Simulation summary

We ran DFT (LDA) on a Ti2CoGa(110) slab [P4/mmm] (d_slab = 9.8 Å) and found that its density of states within about 0.2 eV of the Fermi level is 1.117 states/eV per atom. When a SrPtIn(001) slab [P213] (d_slab = 10.5 Å) is calculated with vdW-DF3-opt1, the density of states within about 0.2 eV of the Fermi level is 0.496 states/eV per atom. When PtPd2Au [C2/m] is calculated with DFT-r2SCAN, the density of states within about 0.2 eV of the Fermi level is 1.363 states/eV per atom and the mean Fermi velocity is 3.065 10⁵ m/s. When a Sc3Zn4Al2(010) slab [C2/m] (d_slab = 8.6 Å) is calculated with DFT-HSE06, the density of states within about 0.2 eV of the Fermi level is 0.617 states/eV per atom. We ran r²SCAN+SOC on a Pd2Au2Ag3(110) slab [C2/m] (d_slab = 11.0 Å) and found that its density of states within about 0.2 eV of the Fermi level is 0.308 states/eV per atom. We ran DFT-PBEsol on the (001) surface of Ta5NbW6 [Immm] (6.8 Å film) and found that its density of states within about 0.2 eV of the Fermi level is 0.902 states/eV per atom. When a slab cut parallel to the (001) plane of Pb8Te (≈10 Å thick, Pb → Sn substitution at the outermost Pb sites) is calculated with DFT-r2SCAN, the density of states within about 0.2 eV of the Fermi level is 0.489 states/eV per atom. When a Sc2ZrCo3(101) slab [P4/mmm] (d_slab = 11.8 Å) is calculated with DFT-r2SCAN, the density of states within about 0.2 eV of the Fermi level is 0.454 states/eV per atom, the spin polarisation near the Fermi level is 32.21 % and the largest spin moment on one atom is 1.276 μB.